Computed values

CrCo3Te4 (space group P-43m) by PBEsol+DMFT -> theoretical band gap E<sub>g</sub> 0.00 eV
Al1 Cu1 Hg1 Te3 (space group Cm) by r2SCAN -> bulk modulus B<sub>0</sub> 49 GPa
Cd2 Mn1 N4 P1 (space group Fmm2) by PBEsol -> theoretical band gap E<sub>g</sub> 0.00 eV
C3 Mo1 Si1 V1 (space group P3m1) by PET-OMat-S (machine-learned potential) -> bulk modulus B<sub>0</sub> 201 GPa
Hf1 Pt4 Sb4 Ti2 (space group C2) by PET-OMat-S (machine-learned potential) -> volume 22.3 Å³/atom
Ga1 Ni1 Y2 (space group P4/mmm), at the lattice parameters of Sc<sub>2</sub>NiGa by PBEsol+DMFT -> largest local d moment surviving at long times in the paramagnet 0.070 μ_B, largest instantaneous d-shell moment m<sub>inst</sub> 1.017 μ_B, QP mass enhancement 1.091
C<sub>5</sub>H<sub>8</sub>Te<sub>3</sub> (space group C2/c) by r²SCAN+D4 -> m<sub>e</sub>* 0.99 m_e
K2 O6 Po1 Zr1 (space group P4/mmm), ordered, space group P4/mmm, 33% unlike pairs by r2SCAN -> density ρ 5.460 g/cm³, mean nearest-neighbor separation 2.225 Å